Simulation summary

With r2SCAN + T-matrix and Boltzmann transport, we obtain for Ge on Si's site in 4H-SiC [P63mc] (4H polytype, hexagonal (h) Si site, neutral, averaged over directions) (remark: this method missed its lab check) a lattice thermal conductivity at 300 K (1e17 defects/cm³) of 428 W/(m K), a lattice thermal conductivity at 300 K (1e18 defects/cm³) of 419 W/(m K), a lattice thermal conductivity at 300 K (1e19 defects/cm³) of 363 W/(m K), a lattice thermal conductivity at 300 K (1e20 defects/cm³) of 223 W/(m K) and a lattice thermal conductivity at 300 K (1e21 defects/cm³) of 99.9 W/(m K).